Computed values

hybrid DFT (HSE06) run on N on S's site in free-standing monolayer MoS2 (2H) under 2% biaxial compression (remark: not checked against measurements) finished: ΔHf of the neutral defect from N2 gas and α-S = 2.12 eV
hybrid DFT (HSE06) run on free-standing 2H-WSe2 monolayer with Ni at the Se site (remark: a hybrid suits the metal reservoir poorly; a lower bound, as the guest's own compounds aren't counted; not checked against measurements) finished: energy of formation when neutral, tungsten-rich, taking nickel from its fcc crystal = 2.24 eV, energy of formation when neutral, selenium-rich, taking nickel from its fcc crystal = 3.21 eV
hybrid DFT (HSE06) run on Te vacancy filled by CH in a freestanding 2H-MoTe2 monolayer (remark: a lower bound, as the guest's own compounds aren't counted; not checked against measurements) finished: E_form (neutral), Mo-rich, C from graphite and H from H2(g) = 1.59 eV, E_form (neutral), Te-rich, C from graphite and H from H2(g) = 2.09 eV
hybrid DFT (HSE06) run on Ge-on-B substitutional defect paired with a neighbouring H adatom in unsupported monolayer h-BN (remark: depends on the cell's size; not checked against measurements) finished: formation energy when neutral (from diamond-structure Ge, H2 gas and α-B) = 3.54 eV
rev-vdW-DF2 run on interstitial tungsten atom inside an isolated WS2 monolayer (2H polytype) with both in-plane lattice constants expanded by 4% (remark: not checked against measurements) finished: defect formation energy in the neutral charge state, with the W chemical potential set by bcc W = 4.14 eV, formation energy in charge state 0 with the chemical potentials at the W-rich limit = 4.14 eV, formation energy in charge state 0 with the chemical potentials at the S-rich limit = 6.49 eV
hybrid DFT (HSE06) run on Se vacancy filled by NH in a freestanding 2H-MoSe2 monolayer (remark: a lower bound, as the guest's own compounds aren't counted; not checked against measurements) finished: neutral formation energy, Mo-rich, with N from N2 gas and H from H2 gas = -0.97 eV, neutral formation energy, Se-rich, with N from N2 gas and H from H2 gas = 0.19 eV
rev-vdW-DF2 run on CH-on-Se defect in unsupported monolayer InSe (remark: not checked against measurements) finished: formation energy when neutral (from graphite, H2 gas and solid Se) = 3.43 eV